First-principles data

When the gas-phase dissociative electron attachment e⁻ + Sc(NH2)(NEtMe)2 → Sc(NH2)(NEtMe)⁻ + NEtMe is calculated with ωB97M-V//ωB97X-D3(BJ) (remark: not checked against measurements), the thermodynamic threshold energy at 0 K is 3.13 eV.
We ran r2SCAN on a Ga atom (neighbours O at 1.79, 1.82 and 1.84 Å; H at 1.73 Å; nearest metal Zn at 3.15 Å; 1.73 Å from the defect) at an O vacancy holding one H (charge 0; as H on metal; the missing O was bonded to 2 In and 1 Ga; nearest metals In at 1.7 Å, Ga at 2.0 Å, In at 2.2 Å, Zn at 3.8 Å and In at 3.9 Å) in a-InGaZnO (In:Ga:Zn = 2:1:1) (remark: a learned potential made the glass; it may ionize in a larger cell; this form is never the stable one in HSE06) and found that its s-projected atomic spin population (PAW sphere) is 0.009 electrons, its α minus β p-electron population in the atom's PAW sphere is 0.026 electrons and its net spin of d character in the atom's projector augmented-wave sphere is 0.006 electrons.